Computed values

When beta-Ge3N4 (space group P63/m) (started as P63/m) is calculated with LDA, the volume is 12 Å³/atom.

We ran PBEsol on Ga3AlN4 (space group Pm) (+4.5% shear, axes [010] and [001]) and found that its energy relative to the unstrained cell is 7.839 meV/atom and its shear stress is 5.006 GPa.

When AgMnO2 (space group Cmcm) is calculated with PBEsol, the volume is 12 Å³/atom.

When Ta2O5 (tantala) (space group Cmmm) (uniaxial strain ∥ [100]: +3%) is calculated with PBEsol (remark: doubtful), the mean electron effective mass is 0.39 m_e.

We ran PBEsol on Zn5S3Se2 (space group I-4m2) and found that its density is 4.723 g/cm³, its mean distance to the nearest neighbour is 2.359 Å, its lattice constant a is 3.869 Å, its lattice constant c is 27.29 Å and its mean distance from the Zn site to its 4 nearest neighbours is 2.368 Å.

When Ta2Co (space group I4/mcm) (+2% biaxial strain in (001), no Poisson relaxation) is calculated with PBE, the mean distance to the nearest neighbour is 2.599 Å, the shortest distance from Co to its first shell of neighbours is 2.488 Å and the longest distance from Co to its first shell of neighbours is 2.654 Å.

When PtZn2 (space group Fm-3m) is calculated with PET-OMat-S (machine-learned potential) (remark: without LO-TO splitting), the highest zone-center phonon frequency is 158 cm-1.

When MgZn4S3Se2 (space group R3m) (under uniaxial strain of +2.4% in the [1-100] direction, other dimensions fixed) is calculated with PBE, the mean distance to the nearest neighbour is 2.420 Å, the shortest distance from S to its first shell of neighbours is 2.366 Å and the longest distance from S to its first shell of neighbours is 2.483 Å.

We ran HSE06 on Sc3BiO6 (space group R3) (+0.5% uniaxial strain along [0001]) and found that its calculated smallest direct gap is 4.209 eV.

When Zn2SeS (space group P3m1) (under uniaxial strain of +2% in the [11-20] direction, other dimensions fixed) is calculated with r²SCAN+D3(BJ)-ATM, the energy relative to the unstrained cell is 2.990 meV/atom and the uniaxial stress, positive in tension is 2.257 GPa.

We ran revTPSS on CaSrSn2O6 (space group P4/mmm) (remark: doubtful: it includes the strain energy of another functional's geometry) and found that its formation energy is -2.3 eV/atom.

We ran LDA (VWN) on Fe3CoMnNi (space group P4mm) (+3.6% shear strain between [001] and [110]) (remark: doubtful) and found that its density of states within about 0.2 eV of the Fermi level is 1.488 states/eV per atom, its spin polarisation near the Fermi level is 8.25 % and its largest spin moment on one atom is 1.730 μB.

When Nb2W3C2N3 (space group Pm) ((010) biaxial strain, ε = +2%) is calculated with PET-OMat-S (machine-learned potential), the energy relative to the unstrained cell is 20.19 meV/atom and the mean in-plane stress, positive in tension is 14.39 GPa.

We ran HSE06@PBE on willemite-II silicon nitride (space group I-43d) (uniaxial strain ∥ [111]: -1%) and found that its calculated band gap is 5.5 eV. In the lab, unstrained Si3N4 (amorphous) shows a band gap of 5.0 eV (stoichiometric).

We ran PBE on Mn2Rh3C4 (space group P63/mmc) and found that its lattice constant a is 3.156 Å and its lattice constant c is 20.49 Å.

We ran MACE-MPA-0 (machine-learned potential) on VFe5Sn2Ge2 (space group Cm) and found that its lowest optical phonon at the zone centre (negative if imaginary) is 70.05 cm⁻¹.

We ran PBEsol on 6H-GeC (space group P63mc) (started as P63mc) and found that its energy relative to the P3m1 structure is -0.44 meV/atom.

When CsRbI2 (space group P-3m1) (constrained to the CsRbBr2 lattice) is calculated with PBEsol, the calculated smallest direct gap is 4.131 eV.

When PbGe2Si5 (space group R3m) is calculated with PBE, the formation energy is 0.2 eV/atom.

When Pt3NiSi4 (space group Cmc21) is calculated with SevenNet-0 (machine-learned potential), the lowest optical phonon at the zone centre (negative if imaginary) is 39.27 cm⁻¹.

When Ru2Co2CuAl3 (space group P2/m) (+3% biaxial strain in the (001) plane) is calculated with PBE, the calculated band gap is 0.0 eV.

We ran PBE+U on TiVO4 (space group Pmn21) and found that its largest spin moment on one atom is 1.037 μB.

When a nanosheet of InGa5Te5Se (+1.5% in-plane biaxial strain) is calculated with PBEsol, the calculated smallest direct gap is 1.406 eV.

When PtNiSi2 (space group Pmc21) (on the lattice of PtPdSi2) is calculated with LDA (VWN), the density of states within about 0.2 eV of the Fermi level is 0.314 states/eV per atom.

When Te (space group Pm-3m) is calculated with r2SCAN, the density of states within about 0.2 eV of the Fermi level is 0.543 states/eV per atom and the mean Fermi velocity is 16.11 10⁵ m/s.

We ran PBEsol on Ru2GeSi (space group Pmc21) and found that its volume is 14 Å³/atom.

We ran PET-MAD-S 1.6 (machine-learned potential) on Zr6NiZn (space group Pm-3) (uniaxial strain ∥ [111]: -0.8%) and found that its energy relative to the unstrained cell is 0.324 meV/atom and its uniaxial stress, positive in tension is -0.676 GPa.

We ran PBE on Cu3CoSb2 (space group P4mm) (remark: doubtful) and found that its formation energy is 0.1 eV/atom.

We ran r2SCAN on Cd5HgS3Te3 (space group P3m1) ((11-20) biaxial strain, ε = +1%) and found that its energy relative to the unstrained cell is 0.949 meV/atom and its mean in-plane stress, positive in tension is 0.631 GPa.

We ran PBEsol on cubic double perovskite BYNO ((111) biaxial strain, ε = +1%) and found that its energy relative to the unstrained cell is 2.369 meV/atom and its mean in-plane stress, positive in tension is 2.559 GPa.

We ran PW91 on ScVSi2 (space group Pmma) (at p = 7.5 GPa) and found that its calculated band gap is 0.0 eV.

When ZnF2 (zinc difluoride) (space group Fm-3m) is calculated with HSE06@PBE, the calculated band gap is 5.5 eV. Experiment gives ZnF2 (P42/mnm) a band gap of 7.0 eV.